1. orthorhombic ZrTiSi₂ (Pmn2₁, orthorhombic), (100) surface, 9.3 Å thick layer: DFT-LDA DOS near E_F (about ±0.2 eV) 0.514 states/eV per atom
2. hexagonal tantalum nitride (P6̄2m, hexagonal), (101̄0) surface, 16.5 Å thick layer: GGA-PBE DOS near E_F (about ±0.2 eV) 0.232 states/eV per atom
3. CoRu (R-3m), (11-20) surface, 7.7 Å film: GGA-PBEsol DOS near E_F (about ±0.2 eV) 1.503 states/eV per atom, spin polarisation in the vicinity of the Fermi level -6.59 %, maximum atom-resolved spin moment 1.455 μB
4. trigonal Re₂Cr (P3̄m1, trigonal): PW91 DOS near E_F (about ±0.2 eV) 1.104 states/eV per atom
5. BC8 germanium, (110) surface, H-terminated 10.0 Å slab: GGA-PBE DOS near E_F (about ±0.2 eV) 0.024 states/eV per atom
6. VO2, (100) film, about 11 Å thick, with S for the outermost O: vdW-DF-cx DOS near E_F (about ±0.2 eV) 0.491 states/eV per atom, spin polarisation in the vicinity of the Fermi level 69.98 %, maximum atom-resolved spin moment 1.271 μB
7. γ-titanium aluminide (P4/mmm, tetragonal), (110) surface, 10.0 Å thick layer: DFT-LDA DOS near E_F (about ±0.2 eV) 0.910 states/eV per atom
8. PtNi₃, slab cut parallel to the (111) plane, approx. thickness 8 Å, Fe instead of the outermost Pt: GGA-PBE DOS near E_F (about ±0.2 eV) 1.380 states/eV per atom, spin polarisation in the vicinity of the Fermi level -75.74 %, maximum atom-resolved spin moment 3.076 μB
9. hexagonal ScNbInC (P6₃mc, hexagonal), (101̄0) surface, 8.4 Å thick layer: GGA-PBEsol DOS near E_F (about ±0.2 eV) 0.773 states/eV per atom
10. tetragonal Si₂SnGe (P4/mmm, tetragonal), (110) surface, 10.9 Å thick layer: GGA-PBEsol DOS near E_F (about ±0.2 eV) 0.417 states/eV per atom
11. tetragonal RuNiAl₃ (I4mm, tetragonal), (110) surface, 8.7 Å thick layer: GGA-PBE DOS near E_F (about ±0.2 eV) 0.459 states/eV per atom
12. D023 hafnium trialuminide (I4/mmm, tetragonal), (100) surface, 7.9 Å thick layer: r²SCAN DOS near E_F (about ±0.2 eV) 0.463 states/eV per atom
13. NiO (Fm-3m), (110) surface, 4.3 Å film: optB86b-vdW (remark: doubtful) DOS near E_F (about ±0.2 eV) 0.602 states/eV per atom
14. orthorhombic FePdNi (Imm2, orthorhombic), (010) surface, 5.3 Å thick layer: GGA-PBEsol DOS near E_F (about ±0.2 eV) 1.229 states/eV per atom, spin polarisation in the vicinity of the Fermi level -67.91 %, maximum atom-resolved spin moment 3.050 μB
15. hcp ruthenium (P6₃/mmc, hexagonal), (0001) surface, 10.6 Å thick layer: GGA-PBEsol DOS near E_F (about ±0.2 eV) 1.136 states/eV per atom
16. trigonal Pb₃C₂Ge (P3m1, trigonal): r²SCAN DOS near E_F (about ±0.2 eV) 0.227 states/eV per atom